First-principles data

Task: estimate the r2SCAN+U+rVV10 result for the copper cobalt iodide Cu₂CoI₄ [I4̄2m].
Answer: crystal density 5.46 g/cm³ and energy above the convex hull of competing phases 6 meV per atom

Task: estimate the r2SCAN+D4 result for P2H4Cl2 [C2/m].
Answer: volume 16.1 Å³ per atom

Q: What does r2SCAN+D4 give for BiCdO2I [P4mm]?
A: The volume is 22.9 Å³ per atom.

In experiments on Li2SO4 (monoclinic, P21/c), the density is 2.22 g/cm³.
Task: estimate the r2SCANh result for Li2SO4 [I-42m].
Answer: computed smallest direct gap 8.53 eV, crystal density 2.49 g/cm³ and energy above the convex hull of competing phases 88 meV per atom

Task: estimate the r2SCAN result for the strontium copper antimonide SrCuSb [P6₃/mmc].
Answer: volume 26.1 Å³ per atom

Task: estimate the r2SCAN result for LaNiIn [P-62m].
Answer: E_f -0.50 eV atom⁻¹

Task: estimate the r2SCAN result for KTa(AsO₄)₂ [P3̄m1].
Answer: crystal density 4.41 g/cm³, energy above the convex hull of competing phases 20 meV per atom and cohesion energy 5.08 eV atom⁻¹

Task: estimate the r2SCAN+rVV10 result for LiCrSi₂O₆ pyroxene [C2/c].
Answer: crystal density 3.47 g/cm³, energy above the convex hull of competing phases -11 meV per atom and cohesion energy 6.05 eV atom⁻¹

Task: estimate the HSE06 result for BaNiS2 [I212121].
Answer: magnetization M 0.00 μB per atom

Q: What does r2SCAN give for GdCoIr2B2 [Cmmm] (remark: the magnetic order is undecided)?
A: The magnetization M is 0.00 μB per atom.

Q: What does r2SCAN give for the barium arsenide BaAs₂ [Pc]?
A: The computed band-gap energy is 0.59 eV.

Q: What does r2SCAN+U+rVV10 give for the calcium iron oxide CaFeO₂ [P4̄2₁m]?
A: The magnetization M is 0.00 μB per atom.